DFT results

RbKPdBr4 (rubidium potassium palladium bromide) in No. 47, P = 3 GPa; r2SCAN (remark: without LO-TO splitting); maximum zone-center phonon frequency (no LO-TO splitting) 256 cm-1
B5P4Sb in No. 44; PBEsol (remark: without LO-TO splitting); maximum zone-center phonon frequency (no LO-TO splitting) 798 cm-1
intermetallic TiMoNiAu in No. 99; PBEsol (remark: without LO-TO splitting); maximum zone-center phonon frequency (no LO-TO splitting) 253 cm-1
Rb4ClBr3 in Pm-3m, +2.4% uniaxial strain along [110]; PET-MAD-S 1.6+D3(BJ) (machine-learned potential) (remark: without LO-TO splitting); maximum zone-center phonon frequency (no LO-TO splitting) 107 cm-1
Li2AgBiBr6 (lithium silver bismuth bromide) in No. 146, +2% isotropic strain within the (0001) plane; r2SCAN (remark: without LO-TO splitting); maximum zone-center phonon frequency (no LO-TO splitting) 215 cm-1
intermetallic WAl5 in No. 155; EAM (force field) (remark: doubtful: it relaxed to a cell whose proportions differ from the given one's by over 8%; without LO-TO splitting); maximum zone-center phonon frequency (no LO-TO splitting) 275 cm-1
BaAg2GeSSe3 in P1, -2% uniaxial strain along [100]; PBEsol (remark: without LO-TO splitting); maximum zone-center phonon frequency (no LO-TO splitting) 368 cm-1
Cu2CdPbS2Se2 in No. 5, in the unit cell of Cu2CdGeS2Se2; PET-OMAD-S (machine-learned potential) (remark: without LO-TO splitting); maximum zone-center phonon frequency (no LO-TO splitting) 347 cm-1
MgLa2HfO6 (magnesium lanthanum hafnium oxide) in No. 146; r2SCAN (remark: doubtful; without LO-TO splitting); maximum zone-center phonon frequency (no LO-TO splitting) 718 cm-1
TiS3 (titanium sulfide) in No. 63, -1.5% isotropic strain within the (010) plane; PET-MAD-S 1.6+D3(BJ) (machine-learned potential) (remark: without LO-TO splitting); maximum zone-center phonon frequency (no LO-TO splitting) 568 cm-1; vs experiment: unstrained TiS3 (P21/m): highest zone-centre phonon 562 cm⁻¹ (298 K, Ag mode, Raman)
MgAl2Se4 in Cccm; r2SCAN (remark: without LO-TO splitting); maximum zone-center phonon frequency (no LO-TO splitting) 436 cm-1
CsRbSn2O3 in R-3m, -2.4% biaxial strain in the (10-10) plane; r2SCAN (remark: without LO-TO splitting); maximum zone-center phonon frequency (no LO-TO splitting) 707 cm-1
trigonal Mg3Sb2, under uniaxial strain of +1% in the [0001] direction; PBEsol (remark: without LO-TO splitting); maximum zone-center phonon frequency (no LO-TO splitting) 244 cm-1
1T-HfSe2 in No. 164, -1.2% isotropic strain within the (0001) plane; rVV10 (remark: without LO-TO splitting); maximum zone-center phonon frequency (no LO-TO splitting) 212 cm-1
HfZrIn in P4/nmm, -2.4% biaxial strain in the (110) plane; r2SCAN (remark: without LO-TO splitting); maximum zone-center phonon frequency (no LO-TO splitting) 206 cm-1
SrCa4O5 (strontium calcium oxide) in No. 12, +1.6% isotropic strain within the (001) plane; r2SCAN (remark: without LO-TO splitting); maximum zone-center phonon frequency (no LO-TO splitting) 474 cm-1
Hf2Zn2Sn in Cmmm; HSE03 (remark: without LO-TO splitting); maximum zone-center phonon frequency (no LO-TO splitting) 247 cm-1
LiY2AuO2Te2 in No. 115; LDA (remark: without LO-TO splitting); maximum zone-center phonon frequency (no LO-TO splitting) 483 cm-1
CaB2SiO6 in R-3, +1% biaxial strain in the (11-20) plane; r2SCAN (remark: without LO-TO splitting); maximum zone-center phonon frequency (no LO-TO splitting) 1260 cm-1
α-LiIO3, +1.6% biaxial (0001) strain at constant perpendicular cell length; PBEsol (remark: without LO-TO splitting); maximum zone-center phonon frequency (no LO-TO splitting) 775 cm-1; vs experiment: unstrained LiIO3 (P63): highest zone-centre phonon 848 cm⁻¹ (single crystal, E1 polar mode, Raman)
GaAl3N3As in No. 6, under uniaxial strain of +1.6% in the [100] direction; r2SCAN (remark: without LO-TO splitting); maximum zone-center phonon frequency (no LO-TO splitting) 713 cm-1
Ag2HgSnTeSe3 in No. 8; PET-OMat-S (machine-learned potential) (remark: without LO-TO splitting); maximum zone-center phonon frequency (no LO-TO splitting) 203 cm-1
Hg3Zn2SeTe4 in No. 160; PET-OMAD-S (machine-learned potential) (remark: without LO-TO splitting); maximum zone-center phonon frequency (no LO-TO splitting) 189 cm-1
GaAl2NP2 in No. 156, -0.5% isotropic strain within the (0001) plane; r2SCAN (remark: without LO-TO splitting); maximum zone-center phonon frequency (no LO-TO splitting) 599 cm-1